Computed values

r2SCAN run on InBiO2 (P63/mmc, hexagonal) finished: density of states within about 0.2 eV of the Fermi level = 0.129 states/eV per atom
r2SCAN run on Hf4RhCu (P4/mmm, tetragonal) finished: density of states within about 0.2 eV of the Fermi level = 0.559 states/eV per atom, Drude plasma energy (mean over directions) = 3.816 eV, Drude plasma energy (in the basal plane) = 4.255 eV, Drude plasma energy (along c) = 2.734 eV, resistivity times mean free path, ρλ (mean over directions) = 15.36 10⁻¹⁶ Ω m², resistivity times mean free path, ρλ (in the basal plane) = 12.45 10⁻¹⁶ Ω m²
HSE06 run on Ta5Nb (P4/mmm, tetragonal) finished: density of states within about 0.2 eV of the Fermi level = 1.185 states/eV per atom
r2SCAN+rVV10+SOC run on LaPdSn2Si (I4mm, tetragonal) finished: density of states within about 0.2 eV of the Fermi level = 0.246 states/eV per atom
r2SCAN run on HfTiAg (P4/nmm, tetragonal) finished: density of states within about 0.2 eV of the Fermi level = 0.627 states/eV per atom
LDA run on NbNi2Mg (P4/mmm, tetragonal) finished: density of states within about 0.2 eV of the Fermi level = 0.759 states/eV per atom, mean Fermi velocity = 3.165 10⁵ m/s
optB86b-vdW run on SnSi3 (Pmma) finished: density of states within about 0.2 eV of the Fermi level = 0.117 states/eV per atom
LDA run on trigonal barium disilicide, at 2 GPa finished: density of states within about 0.2 eV of the Fermi level = 0.379 states/eV per atom